First-principles data

crystal & space group & system & functional & long-time d-shell moment in the paramagnet (maximum over sites) [μB] & maximum equal-time d-shell moment [μB] \\
\hline
ZrFeMnGe₂ & I4̄m2, tetragonal & at 6 GPa & PBEsol+DMFT & 2.470 & 2.876 \\